DFT results

[r2SCAN meta-GGA] Ga2O3(10-12) surface in P63/mmc, hexagonal: surface energy = 1.4 J/m^2
[r2SCAN meta-GGA] Ba4SbI5 in C2/m, (20-1) surface: surface energy = 0.2 J/m^2
[r2SCAN meta-GGA] CsRb3Lu4O8 in R-3m, (10-11) surface: surface energy = 1.0 J/m^2
[r2SCAN meta-GGA] Th3P4(100) surface in I-43d, cubic: surface energy = 1.3 J/m^2
[r2SCAN meta-GGA] Hf2TiO6(110) surface in P212121, orthorhombic (remark: perhaps lowered by a distortion): surface energy = 1.1 J/m^2
[r2SCAN meta-GGA] LiSrBiMoO6(100) surface in P21/m, monoclinic: surface energy = 0.4 J/m^2
[r2SCAN+rVV10] GdCuHg7Zn7Se8S8(001) surface in Cm, monoclinic: surface energy = 0.5 J/m^2
[r2SCAN meta-GGA] Ge in P43212, (203) surface: surface energy = 0.8 J/m^2; vs experiment: Ge (Fd-3m): surface energy 1.06 J/m² ({111} implied)
[r2SCAN+rVV10] AgCuAuTaTe4(201) surface in P-42m, tetragonal (remark: may be polar): surface energy = 0.6 J/m^2
[r2SCAN+rVV10] PtTe4(110) surface in P2/m, monoclinic: surface energy = 0.4 J/m^2
[r2SCAN+rVV10] LiRh8CuIn10(122) surface in P4/m, tetragonal: surface energy = 1.3 J/m^2
[r2SCAN+rVV10] Hg2ScIn3Sn2S12(001) surface in C2/m, monoclinic: surface energy = 0.4 J/m^2
[r2SCAN meta-GGA] Ti3Os2SnO(211) surface in Fd-3m, cubic: surface energy = 1.8 J/m^2
[r2SCAN meta-GGA] Ti6O in P-31c, (2-1-12) surface: surface energy = 2.3 J/m^2
[r2SCAN meta-GGA] Ni2PdGa3 in Cmmm, (010) surface, no spin: surface energy = 1.3 J/m^2
[r2SCAN meta-GGA] Ti2Ir(102) surface in I4/mmm, tetragonal: surface energy = 2.5 J/m^2
[r2SCAN meta-GGA] Na6BiTaO8 in P2, (021) surface: surface energy = 0.8 J/m^2
[r2SCAN+rVV10] Zr2Te(001) surface in P4/nmm, tetragonal: surface energy = 0.3 J/m^2
[r2SCAN+rVV10] Cu3Ga3Te4Se2(510) surface in C2, monoclinic: surface energy = 0.6 J/m^2
[r2SCAN+rVV10] In2GaAlAs4(11-20) surface in R3m, rhombohedral: surface energy = 0.7 J/m^2
[r2SCAN meta-GGA] Zr2N(201) surface in P42/mnm, tetragonal: surface energy = 2.3 J/m^2
[r2SCAN meta-GGA] TiSn2 in P6222, (0001) surface: surface energy = 1.1 J/m^2
[r2SCAN+rVV10] SnGe2S6 in Fdd2, (111) surface: surface energy = 0.3 J/m^2
[r2SCAN meta-GGA] Mn2RuIr3(101) surface in P4/mmm, tetragonal: surface energy = 2.8 J/m^2